{"compound": "orthorhombic SrNiSiGe₂", "space_group": "Fmm2", "method": "LDA", "remark": "doubtful: it includes the strain energy of another functional's geometry", "mixing enthalpy with respect to I4mm SrNiSi₃ and I4mm SrNiGe₃ [meV/atom]": 14.59}